DFT results

Q: What does LDA give for MnBr2 (space group C2/m)?
A: The maximum spin magnetic moment on a single atom is 4.737 Bohr magnetons.
Experimentally, MnBr2 (trigonal, P-3m1) has an ordered moment of 5 μB (for Mn, 1.35 K).

Q: What does TASK give for monoclinic KLiMnO2 (space group C2/m) (spins alternating (010) planes)?
A: The maximum spin magnetic moment on a single atom is 4.468 Bohr magnetons.